First-principles data

| Crystal | Space group | System | Method | Substitution energy [eV] |
|---|---|---|---|---|
| monoclinic Hf2Se4Te2Ti | C2/m | La_Hf, 1 of 6 replaced | r2SCAN+D3(BJ) | 0.0 |